formula  space group  functional  mean atomic volume [Å³/atom]
GaNa3I4  I4/mmm  r2SCAN  34.4